compound  space group  method  remark  magnetic moment per atom [μB/atom]
Ge10 Si9 W10  C2/m, #12  r²SCAN  -  0.00
Ge1 Mo1 Sc1  P4/nmm, #129  r²SCAN  -  0.00
LiFeO2  Fd-3m  r²SCANh  -  1.25
SrPd5Sn3  Cmcm  r²SCAN+rVV10  -  0.00
In1 Na1 Te5 Zn3  P2_13, #198  r²SCAN+rVV10  -  0.00
Mo10 Nb4 P7 S14  P6_3, #173  r²SCAN+rVV10  -  0.00
BeV2O6  C2  r²SCAN+U  the magnetic order is undecided  0.00
Al4 S20 Sn3 Ta3  P1, #1  r²SCAN  -  0.00